Computed values

When MgCuAs in #186 is calculated with r2SCAN, the calculated E<sub>g</sub> is 0.1 eV. We ran r2SCAN on Ti<sub>4</sub>Fe<sub>3</sub>Cu in #123 and found that its wavelength of the reflectance dip is 470 nm and its R at the reflectance dip is 48 %. We ran r2SCAN on La7IrPt4 in Cm and found that its stiffness matrix element C<sub>46</sub> is 2.5 GPa. When La<sub>4</sub>GaNTe in #63 is calculated with r2SCAN+rVV10, the nearest-neighbour La–N distance is 2.48 angstrom, the nearest-neighbour La–Ga distance is 3.16 angstrom and the nearest-neighbour La–Te distance is 3.24 angstrom. We ran r2SCAN shifted to the HSE06 gap on Cs2Cu3ZrF12 in R-3m and found that its direct absorption onset at α = 1 μm⁻¹ is 5.00 eV, its calculated absorption onset relative to the band gap is 0.29 eV, its direct absorption onset at α = 10 μm⁻¹ is 5.76 eV, its absorption coefficient at 589 nm from direct transitions is 0.00 per μm and its theoretical maximum power conversion efficiency of a 0.5 μm thick solar cell from direct absorption is 0.0 %. When La<sub>2</sub>RuAgIn in #11 is calculated with r2SCAN, the average net Bader charge per La atom is 1.25 e, the average net Bader charge per Ru atom is -1.30 e, the average net Bader charge per Ag atom is -1.03 e and the average net Bader charge per In atom is -0.18 e. When MgPd<sub>2</sub> in #12 is calculated with r2SCAN (remark: metallic, and in good metals electrons carry most of the heat), the B/G ratio is 3.07, the speed of longitudinal sound waves is 4.65 km s⁻¹, the shear wave velocity is 2.21 km s⁻¹, the mean acoustic wave velocity is 2.49 km s⁻¹, the θ<sub>D</sub> is 298 K and the minimum lattice thermal conductivity κ<sub>min</sub> is 0.82 W m-1 K-1. When NaTlI<sub>2</sub> in #166 is calculated with r2SCAN+rVV10, the in-plane electron effective mass m*<sub>ab</sub> is 0.61 mₑ and the m<sub>e</sub>*[001] is 0.34 mₑ. When TiRhAs in F-43m is calculated with r2SCAN, the compression modulus is 171 GPa. When Fr<sub>2</sub>LiMnO<sub>4</sub> in #36 is calculated with r2SCAN+U shifted to the HSE06 gap, the index of refraction along a at a wavelength of 589 nm is 1.91, the n<sub>b</sub>(589 nm) is 1.86 and the real part of the refractive index for E ∥ c at 589 nm is 1.90. We ran r2SCAN on ZrTi<sub>2</sub>Co in #123 and found that its titanium site moment is -0.09 Bohr magnetons and its cobalt site moment is 1.40 Bohr magnetons. When C18H26N2O20Yb2 in P-1 is calculated with r2SCAN+rVV10, the unsigned on-site spin magnetic moment (Yb, w/ SOC) is 0.88 Bohr magnetons and the total spin magnetization with SOC is 0.91 μB per formula unit.